Calculated properties

Ta3NbS8 (space group P-3m1)
functional: DFT-r2SCAN
remark: doubtful: it includes the strain energy of another functional's geometry
enthalpy of mixing ΔH_mix from the P-3m1 end members TaS2 and NbS2: -2.811 meV atom⁻¹

TaNb3S8 (space group P-3m1)
functional: DFT-r2SCAN
remark: doubtful: it includes the strain energy of another functional's geometry
enthalpy of mixing ΔH_mix from the P-3m1 end members TaS2 and NbS2: -2.548 meV atom⁻¹